Computed values

A 2D slab of Sc₂Sb₂STe₅ was studied in revTPSS (remark: doubtful), where its electron affinity equals 4.31 eV.
Within TASK, a 2D slab of Ge₂SSe in P2₁/c, No. 14 (2 layers) is found to have an electron affinity of 2.96 eV.
Within DFT (r2SCAN), substitutional Ge on the Ga site in a sheet of GaSF (1 in 12) is found to have an electron affinity of 5.73 eV.
The (010) surface of Pb₃SeTe₂ in Pmmn, No. 59 (9.5 Å film) was studied in DFT-LDA, where its electron affinity equals 4.16 eV.